RPBE on r2SCAN geometries run on ScAl (Pm-3m), Pt dissolved, rich limits from the elemental reference phases or the onset of spontaneous vacancy formation, neglecting secondary compound phases (remark: the same calculation in r2SCAN missed its lab check; may not be converged with the cell's size; this route is in doubt) finished: equilibrium activation energy of diffusion by Sc vacancies, from its most stable site (Sc-rich) = 3.26 eV, equilibrium activation energy of diffusion by Sc vacancies, from its most stable site (Al-rich) = 1.01 eV